Within r²SCAN, the Mg-Au compound Mg₄Au in I4/m is found to have a permittivity at 633 nm (ε1) of -26 and a permittivity at 633 nm (ε2) of 19. Within r²SCAN, the yttrium scandium hafnium phosphide Y₂ScHfP₄ in P2/m is found to have a permittivity at 633 nm (ε1) of 9.2 and a permittivity at 633 nm (ε2) of 8.1. Within r²SCAN, the lanthanum magnesium iridium germanide LaMgIr₂Ge₂ in P3̄m1 is found to have a permittivity at 633 nm (ε1) of 0.65 and a permittivity at 633 nm (ε2) of 18. CaPd4Ag in F-43m was studied in r²SCAN, where its permittivity at 633 nm (ε1) equals -7.2 and its permittivity at 633 nm (ε2) equals 14. LaNiBN in P4/nmm was studied in r²SCAN, where its permittivity at 633 nm (ε1) equals 5.1 and its permittivity at 633 nm (ε2) equals 7.5. Sc₄C₂ON in I4̄m2 was studied in r²SCAN, where its permittivity at 633 nm (ε1) equals 3.0 and its permittivity at 633 nm (ε2) equals 6.6. Within r²SCAN, Sc2InAl2 in P4/mbm is found to have a permittivity at 633 nm (ε1) of 2.0 and a permittivity at 633 nm (ε2) of 21. Within r²SCAN+rVV10, the silver bromide Ag₅Br₆ in C2/m is found to have a permittivity at 633 nm (ε1) of 3.0 and a permittivity at 633 nm (ε2) of 0.11. Within r²SCAN+rVV10, BaAgS5 in C2/c is found to have a permittivity at 633 nm (ε1) of 4.9 and a permittivity at 633 nm (ε2) of 1.4. BaPtAuSb2 in P21/m was studied in r²SCAN+rVV10, where its permittivity at 633 nm (ε1) equals 0.97 and its permittivity at 633 nm (ε2) equals 11. Within r²SCAN, the lanthanum rhodium platinum germanide LaRhPtGe₂ in P4/nmm is found to have a permittivity at 633 nm (ε1) of 0.02 and a permittivity at 633 nm (ε2) of 16. HfTaCAs in P-3m1 was studied in r²SCAN, where its permittivity at 633 nm (ε1) equals -0.35 and its permittivity at 633 nm (ε2) equals 19. Sc6Cu5Au in Cmmm was studied in r²SCAN, where its permittivity at 633 nm (ε1) equals -3.0 and its permittivity at 633 nm (ε2) equals 7.0. Within r²SCAN, the Sc-Au-Zn-Ga compound ScAuZnGa in F4̄3m is found to have a permittivity at 633 nm (ε1) of -9.9 and a permittivity at 633 nm (ε2) of 20. the Pd-Zn-Al compound Pd₅ZnAl₆ in P2/m was studied in r²SCAN, where its permittivity at 633 nm (ε1) equals -1.4 and its permittivity at 633 nm (ε2) equals 11. Within r²SCAN, the Sc-Zn-Ga compound Sc₃Zn₃Ga₂ in Cmcm is found to have a permittivity at 633 nm (ε1) of -4.5 and a permittivity at 633 nm (ε2) of 15. the Ni-Ga-Sn compound Ni₄GaSn in Pmc2₁ was studied in r²SCAN, where its permittivity at 633 nm (ε1) equals -5.9 and its permittivity at 633 nm (ε2) equals 15. the titanium tantalum carbide TiTaC in C2/m was studied in r²SCAN, where its permittivity at 633 nm (ε1) equals 6.9 and its permittivity at 633 nm (ε2) equals 17. Within r²SCAN, the Ti-Ta-Nb compound TiTa₂Nb in P4/mmm is found to have a permittivity at 633 nm (ε1) of -6.1 and a permittivity at 633 nm (ε2) of 8.6. Within r²SCAN, Mg2Ir3In in Cmmm is found to have a permittivity at 633 nm (ε1) of -1.5 and a permittivity at 633 nm (ε2) of 14. the palladium boride Pd₃B in Imm2 was studied in r²SCAN, where its permittivity at 633 nm (ε1) equals -8.2 and its permittivity at 633 nm (ε2) equals 18. the Fe-Ag-Zn compound FeAgZn₄ in P4/mmm was studied in r²SCAN, where its permittivity at 633 nm (ε1) equals -9.1 and its permittivity at 633 nm (ε2) equals 20. Within r²SCAN, the Ca-Zn-Ga compound Ca₄ZnGa in P4/mmm is found to have a permittivity at 633 nm (ε1) of -9.6 and a permittivity at 633 nm (ε2) of 7.4. Ca2Pd4Ga3Sn in P-4m2 was studied in r²SCAN, where its permittivity at 633 nm (ε1) equals -15 and its permittivity at 633 nm (ε2) equals 11. the scandium indium aluminum carbide Sc₂InAlC in P4/mmm was studied in r²SCAN, where its permittivity at 633 nm (ε1) equals 3.4 and its permittivity at 633 nm (ε2) equals 22. Within r²SCAN, the Ca-Ru-Ga compound CaRuGa in P4/nmm is found to have a permittivity at 633 nm (ε1) of 6.9 and a permittivity at 633 nm (ε2) of 14. Within r²SCAN, the Ag-Au-Sn compound Ag₃Au₄Sn in I4/mmm is found to have a permittivity at 633 nm (ε1) of -17 and a permittivity at 633 nm (ε2) of 13. the Ca-La-Bi compound Ca₂LaBi₅ in I4/mmm was studied in r²SCAN+rVV10, where its permittivity at 633 nm (ε1) equals -4.7 and its permittivity at 633 nm (ε2) equals 16. Within r²SCAN, the strontium gold aluminum silicide SrAu₄Al₈Si in P4mm is found to have a permittivity at 633 nm (ε1) of -0.59 and a permittivity at 633 nm (ε2) of 6.3. Within r²SCAN, the Sc-Zr-Zn compound ScZrZn₆ in P6̄m2 is found to have a permittivity at 633 nm (ε1) of -2.6 and a permittivity at 633 nm (ε2) of 16. Within r²SCAN, the Mg-Ni-Rh-Al compound MgNiRhAl in F4̄3m is found to have a permittivity at 633 nm (ε1) of -4.7 and a permittivity at 633 nm (ε2) of 15. Within r²SCAN, the yttrium palladium gold oxide YPd₄Au₃O₁₂ in Im3̄ is found to have a permittivity at 633 nm (ε1) of 5.0 and a permittivity at 633 nm (ε2) of 8.1.